PBEsol gives Mo_Cu in intermetallic CuAl2 (I4/mcm, tetragonal) (remark: not checked against measurements) a defect formation energy relative to the lowest-energy Mo site at the Cu-rich limit where a native defect becomes spontaneous of 0.92 eV, a defect formation energy relative to the lowest-energy Mo site at the Al-rich limit where a native defect becomes spontaneous of 0.00 eV and a defect formation energy relative to the lowest-energy Mo site, with chemical potentials halfway between their extremes of 0.25 eV.
RPBE gives Mo_Ni in intermetallic NiAl (Pm-3m, cubic) (remark: not checked against measurements) a defect formation energy relative to the lowest-energy Mo site at the Ni-rich limit where a native defect becomes spontaneous of 0.59 eV, a defect formation energy relative to the lowest-energy Mo site at the Al-rich limit where a native defect becomes spontaneous of 0.00 eV and a defect formation energy relative to the lowest-energy Mo site, with chemical potentials halfway between their extremes of 0.00 eV.